DFT results

InGaZnO4 (amorphous, quench rate = 3 K/ps), Zn atom (bonded to 5 O at 1.96 to 2.30 Å), sample 5, generated by quenching, no defect introduced by HSE06 on r2SCAN geometries (remark: such values missed their lab check; a learned potential made the glass; the sign means little, as η is near 1) => quadrupole coupling C_Q of ⁶⁷Zn -21.0 MHz